DFT results

Sc6O5N (Pmmm, no. 47) / r²SCAN / mass per unit volume: 4.56 g/cc / ΔE vs. competing phases: 59 meV atom⁻¹ / atomization energy per atom: 6.60 eV per atom / DOS at the Fermi level: 0.37 per eV per atom